- Bi2Pb4O in I4/mmm, constrained to the Ca4Bi2O lattice: DFT (r2SCAN) N(E) within ~0.2 eV of E_F 0.197 states/eV per atom